Simulation summary

At the a mean-field microkinetic model on rev-vdW-DF2 (worse than guessing on published processes) level, thermal ALD of PtSi on Si-terminated PtSi(011) (axes b < a < c) from Pt(CH2CHCH2)2, then SiHCl3, then H2 (doses: 10 Pa for 2 s then 100 Pa for 10 s then 100 Pa for 10 s, with 5 s purges) (remark: this model missed its lab check; growth from the precursor alone may be false; the model has no sink for the precursor's carbon, so any that stays limits growth; saturation is unsure, as dense layers rebuild the surface; self-limited growth, off the film's composition) shows a net Pt growth per cycle (400 °C) of 3.6 atoms/nm² and a net Si growth per cycle (400 °C) of 0.10 atoms/nm².